First-principles data

compound & case & functional & remark & result \\
\hline
clean (110)-oriented GaSb surface & neutral S atom on Sb's site, 1.58 nm² cell & r2SCAN+rVV10 & - & average length of the bonds to the host lattice formed by sulfur in the topmost atomic plane 2.41 Å; average bond distance ⟨r⟩ to the surrounding host atoms for S in the second atomic plane 2.49 Å; mean distance from S in the third atomic layer to its bonded host neighbours 2.52 Å; average S–host bond length in the fourth layer 2.52 Å; mean bond length ⟨d(S–host)⟩ for S at a site in the 6th atomic layer 2.51 Å \\
H-covered (0001) surface of GaN & neutral S atom on N's site, H on three top atoms in four, 1.05 nm² cell & r2SCAN+rVV10 & the polar slab has an unscreened field; the reference has a trapped carrier, so it depends on that one's depth & average bond distance ⟨r⟩ to the surrounding host atoms for S in the second atomic plane 2.31 Å; average S–host bond length in the fourth layer 2.26 Å; mean bond length ⟨d(S–host)⟩ for S at a site in the 6th atomic layer 2.25 Å \\